Calculated properties

* Hg2CdSeS2 (Imm2, no. 44): HSE06 cell volume per atom 27 Å3/atom
* Sr2AgAsTe (P63/mmc, no. 194), (11-28) facet: r2SCAN+rVV10 surface energy 0.8 J/m²
* MnSc2Mo2O12 (Pbcn, no. 60): r²SCAN (remark: the magnetic order is undecided) net spin moment 0.1 μ_B/atom
* NaCa12Sn4SbTe18 (Cm, no. 8): HSE06 calculated electronic band gap 0.8 eV